{"formula": "MgTi3N4", "sg": "Cmmm", "case": "(201) surface", "xc": "r²SCAN", "work function φ [eV]": 2.78}